First-principles data

Bi<sub>2</sub>FeO<sub>6</sub>Ru [C2/m, monoclinic] by vdW-DF-cx → E<sub>f</sub> -1.14 eV atom⁻¹